Computed values

| crystal | space group | theory | density [g/cm³] | energy above competing phases [meV/atom] | cohesive energy [eV/atom] |
|---|---|---|---|---|---|
| Al28MgO42 | R3, No. 146 | r2SCAN meta-GGA | 3.78 | 63 | 6.33 |